Calculated properties

## Ag4Al5 (#12), neutral Al vacancy (next to 6 Ag and 6 Al), 27-atom cell
r2SCAN results
average outward displacement of the defect's nearest neighbors: -0.026 angstrom
maximum host-atom displacement Δr_max: 0.125 angstrom

## ZrPt2S6 (#12)
r2SCAN+D3(BJ) results
formation energy per atom: -0.9 eV/atom